Computed values

Crystal	Space group	Functional	Remark	Maximum zone-center phonon frequency (no LO-TO splitting) [1/cm]
NiGeO₃	R-3	PET-OMat-S (machine-learned potential)	without LO-TO splitting	661